Simulation summary

Calculations on Cd2SSe (P-4m2) with PET-OMAD-S (machine-learned potential) yield a lowest optical phonon at the zone centre (negative if imaginary) of 43.91 cm⁻¹.
With PET-OMAD-S (machine-learned potential), we obtain for BaLaAl8 (Cmmm) a lowest optical phonon at the zone centre (negative if imaginary) of 57.49 cm⁻¹.
Calculations on Mg2PI (P3m1) (using the Mg2PBr cell parameters) with PBE yield a lowest optical phonon at the zone centre (negative if imaginary) of 75.76 cm⁻¹, a mean electronic relative permittivity of 6.558, a long-wavelength refractive index (mean over directions) of 2.561 and a birefringence (extraordinary less ordinary index) of -0.043.
With PBE, we obtain for InSc2YN4 (P2/m) (uniaxial strain ∥ [001]: +1%, transverse dimensions constant) a lowest optical phonon at the zone centre (negative if imaginary) of 106.9 cm⁻¹.
With SevenNet-l3i5 (machine-learned potential), we obtain for ReMoP2 (P-3m1) a lowest optical phonon at the zone centre (negative if imaginary) of 100.1 cm⁻¹.
Calculations on γ-indium(II) selenide (R3m) (+1% isotropic strain within the (0001) plane) with LDA yield a lowest optical phonon at the zone centre (negative if imaginary) of 39.41 cm⁻¹.
Calculations on Al4PSbAs2 (I-4) (+2.4% equibiaxial strain in (001), other strain components zero) with PBEsol yield a lowest optical phonon at the zone centre (negative if imaginary) of 93.78 cm⁻¹.
With PBEsol, we obtain for B3Sb2As (Imm2) (+0.75% isotropic strain within the (001) plane) a lowest optical phonon at the zone centre (negative if imaginary) of 122.7 cm⁻¹.
Calculations on Ru2B3 (P63/mmc) (-1% biaxial strain in the (0001) plane) with PBEsol yield a lowest optical phonon at the zone centre (negative if imaginary) of 125.8 cm⁻¹.
With r2SCAN, we obtain for gamma-TiAl (P4/mmm) a lowest optical phonon at the zone centre (negative if imaginary) of 278.6 cm⁻¹.
With MACE-MPA-0 (machine-learned potential), we obtain for CuFe5Se6 (R-3) a lowest optical phonon at the zone centre (negative if imaginary) of 33.42 cm⁻¹.
With WC, we obtain for Ta2S5 (I4/mmm) a lowest optical phonon at the zone centre (negative if imaginary) of -60.50 cm⁻¹.
With MACE-MPA-0 (machine-learned potential), we obtain for SnTiMg2O6 (R3) a lowest optical phonon at the zone centre (negative if imaginary) of 170.7 cm⁻¹.
Calculations on WCoGe2Si2 (P4/mmm) with PBEsol yield a lowest optical phonon at the zone centre (negative if imaginary) of 95.10 cm⁻¹.
Calculations on Al2AsP (R3m) with PBEsol yield a lowest optical phonon at the zone centre (negative if imaginary) of 85.18 cm⁻¹ and a mean electronic relative permittivity of 8.905.
Calculations on FeRhPd2 (Fm-3m) with MACE-MPA-0 (machine-learned potential) yield a lowest optical phonon at the zone centre (negative if imaginary) of 119.5 cm⁻¹.